Calculated properties

* LiCd (Pm-3m, No. 221), at 1 GPa: DFT-PBE bulk elastic modulus 35 GPa
* WZrSiGe (Pmm2, No. 25): PET-MAD-S 1.6 (machine-learned potential) (remark: doubtful: it relaxed to a cell whose proportions differ from the given one's by over 8%) bulk elastic modulus 154 GPa